When a PKA on the Al sublattice of AlSb (aluminium antimonide) (F-43m, cubic) (E_recoil = 15.7 eV, single run, T = 0 K, N = 144 atoms, CN = 4 (Sb), PKA direction [1 1 0.17], 28° off the PKA→Sb bond vector, impact parameter b = 0.5 Å to Al 4.3 Å ahead) is calculated with r2SCAN molecular dynamics, the final N_vac(Al) is 0.00, the final N_vac(Sb) is 0.00, the total number of atoms left in interstitial, off-lattice or antisite positions is 2, the number of atoms relocated to another lattice site of their own species is 1 and the final displacement of the primary knock-on atom is 4.3 Å.

When a PKA on the Al sublattice of AlAs (aluminium arsenide) (F-43m, cubic) (E_recoil = 10.9 eV, single run, T = 0 K, N = 144 atoms, CN = 4 (As), PKA direction [-1 1 0.2], 43° off the PKA→As bond vector, impact parameter b = 0.6 Å to Al 4.0 Å ahead) is calculated with r2SCAN molecular dynamics, the final N_vac(Al) is 1, the final N_vac(As) is 0.00, the total number of atoms left in interstitial, off-lattice or antisite positions is 1, the number of atoms relocated to another lattice site of their own species is 0.00 and the final displacement of the primary knock-on atom is 4.8 Å.